DFT results

r²SCAN+rVV10 gives the (110) surface plane of Ni$_{3}$InAl$_{2}$ (P4/mmm, tetragonal) (8.3 Å slab) a DOS within ~0.2 eV of E$_{F}$ of 0.458 states/eV per atom.